ZrGe<sub>3</sub>O<sub>8</sub> (No. 12)
functional: PBEsol
⟨d⟩ from the Zr site to its 6 NNs: 2.068 Å

In<sub>2</sub>Ga<sub>2</sub>Se<sub>3</sub>Te (No. 156), +2.25% shear strain between [1-100] and [0001]
functional: HSE03
calculated band gap: 0.5 eV

orthorhombic PbO, started as Pca21
functional: optB88-vdW
ΔE<sub>f</sub>: -1.3 eV/atom
experiment: formation enthalpy -217 kJ/mol (yellow, 298 K)

Ge<sub>2</sub>Se<sub>3</sub>S, freestanding sheet, on the lattice of Sn2Se3S
functional: LDA
electron affinity χ: 6.2 eV